First-principles data

ordered Zn₀.₅Cd₀.₅SnP₁.₅As₀.₅ (P1), +1% isotropic strain within the (001) plane
functional: MACE-MPA-0 (machine-learned potential)
E_strained − E_unstrained: 1.059 meV atom⁻¹
half-trace of the in-plane stress tensor (compression negative): 0.669 GPa

wurtzite gallium(III) arsenide, +4.5% [0001]/[112̄0] shear strain
functional: LDA
E_strained − E_unstrained: 4.959 meV atom⁻¹
shear stress component: 1.578 GPa

1T-hafnium diselenide, +1.6% strain along the [11̄00] axis, no transverse cell relaxation
functional: vdW-DF3-opt1
E_strained − E_unstrained: 2.293 meV atom⁻¹
σ_uniaxial (tensile > 0): 1.877 GPa

ordered InP₀.₅As₀.₅ (P3m1), -2.4% isotropic strain within the (0001) plane
functional: GFN1-xTB (tight binding)
E_strained − E_unstrained: 10.65 meV atom⁻¹
half-trace of the in-plane stress tensor (compression negative): -2.617 GPa

ordered Sn₀.₂₅Si₀.₇₅ (Imm2), [001] axis strained uniaxially by +0.8%
functional: r2SCAN+rVV10
E_strained − E_unstrained: 0.637 meV atom⁻¹
σ_uniaxial (tensile > 0): 1.099 GPa

wurtzite-stannite Cu₂CdSiSe₄, +3% strain along the [010] axis, no transverse cell relaxation
functional: SevenNet-l3i5 (machine-learned potential)
E_strained − E_unstrained: 5.009 meV atom⁻¹
σ_uniaxial (tensile > 0): 2.275 GPa

Zr₃CuAu₂Ga₃Sn₃ (P1̄), biaxially strained by -3% in the (010) plane, cell otherwise fixed
functional: PET-MAD-S 1.6 (machine-learned potential)
E_strained − E_unstrained: 27.12 meV atom⁻¹
half-trace of the in-plane stress tensor (compression negative): -8.410 GPa

Nb (Fddd), +1.5% biaxial strain in the (010) plane
functional: GFN1-xTB (tight binding)
E_strained − E_unstrained: 1.770 meV atom⁻¹
half-trace of the in-plane stress tensor (compression negative): 0.917 GPa

Hf4TaW3Si4 (I-42m), -2.25% biaxial strain in the (001) plane
functional: MACE-MPA-0 (machine-learned potential)
E_strained − E_unstrained: 22.72 meV atom⁻¹
half-trace of the in-plane stress tensor (compression negative): -9.573 GPa

tantalum tetratelluride (TaTe₄) (P4/mcc), +1.12% [110]/[001] shear strain
functional: optB88-vdW
E_strained − E_unstrained: 0.135 meV atom⁻¹
shear stress component: 0.131 GPa

27R-silicon carbide, [0001] axis strained uniaxially by -2%
functional: PET-OMat-S (machine-learned potential)
E_strained − E_unstrained: 7.121 meV atom⁻¹
σ_uniaxial (tensile > 0): -10.93 GPa

Zr4CdGa (I422), +2% uniaxial strain along [110], other dimensions held
functional: MACE-MPA-0 (machine-learned potential)
E_strained − E_unstrained: 3.516 meV atom⁻¹
σ_uniaxial (tensile > 0): 2.548 GPa

rock-salt magnesium selenide, [111] axis strained uniaxially by -4.5%
functional: r2SCAN
E_strained − E_unstrained: 15.40 meV atom⁻¹
σ_uniaxial (tensile > 0): -5.283 GPa

ThCdNAs (R3̄m), [112̄0] axis strained uniaxially by -1.5%
functional: PBEsol
E_strained − E_unstrained: 1.831 meV atom⁻¹
σ_uniaxial (tensile > 0): -1.927 GPa

Zn5S3SeTe (R3m), -1.5% biaxial strain in the (10-10) plane
functional: Stillinger-Weber (force field)
E_strained − E_unstrained: 4.876 meV atom⁻¹
half-trace of the in-plane stress tensor (compression negative): -2.389 GPa

ordered Mg₀.₅Zn₀.₅O (R3̄m), +3.6% [0001]/[112̄0] shear strain
functional: mBEEF
E_strained − E_unstrained: 3.443 meV atom⁻¹
shear stress component: 3.178 GPa